Simulation summary

| compound | system | functional | density of states within about 0.2 eV of the Fermi energy [states/eV per atom] |
|---|---|---|---|
| Ge1 Si5 Ta3 | film with its surfaces parallel to the (001) planes, about 13 Å thick ({0001} on the underlying hexagonal axes) | r²SCAN+rVV10 | 0.604 |